Calculated properties

Crystal & Space group & Case & Theory & Result & observed \\
\hline
ZrMoS4 & P-6m2 & Nb on the Mo site (NbMo), 11.1% Nb & PBE+D3(BJ) & density of states within about 0.4 eV of the Fermi energy 0.243 states/eV per atom & - \\
wurtzite ZnS & P63mc & (10-10) surface, 9.8 Å film & HSE06@PBE & E_vac − E_CBM 3.26 eV & ZnS (phase not stated): electron affinity 3.8 eV \\